Compound, Space group, Case, Theory, Result, measured
Ba3Mo2O9, R-3m, -, hybrid DFT (HSE06), calculated min. direct gap 3.47 eV; bandgap calculated with spin–orbit coupling (SOC) 3.45 eV; density 6.30 g/cm3; formation energy with respect to competing phases 46 meV per atom, -
ScRu4Sn3, I4/mmm, (001) slab, "RPA, on RPBE's structures", CO adsorption energy (RPA) -0.98 eV, -
BeCdSi2P4, I-4, -, r2SCAN+rVV10, elongation of the Wulff shape 1.14; equilibrium crystal shape (ECS) flatness 1; weighted surface energy γ̄ (Wulff shape) 1.09 J m-2; formation energy of a 5 nm nanoparticle -0.157 eV per atom; Wulff crystal sphericity 0.94, -
C40 NbSi2, P6222, -, DFT (r2SCAN), ρ(300 K) 31 micro-ohm cm, resistivity 50 μΩ cm
PtCdSi, Pnma, -, DFT (r2SCAN), cell volume per atom 17 Å³/atom, -
Rb4BiIn(IO3)10, C2, -, r2SCANh, calculated min. direct gap 4.40 eV; bandgap calculated with spin–orbit coupling (SOC) 4.09 eV; density 5.11 g/cm3; formation energy with respect to competing phases 17 meV per atom, -
LiPd2Ag, I4/mmm, (112) slab, DFT (r2SCAN), vacuum work function 4.3 eV, -
In4GeBi2Te, I-42m, -, r2SCAN+rVV10, net magnetization 0.0 μB per atom, -